monoclinic ZrTiSe3S3 (No. 6) was studied in LDA, where its energy of mixing from ZrTiS6 and ZrTiSe6 in the Pm structure equals 8.213 meV/atom.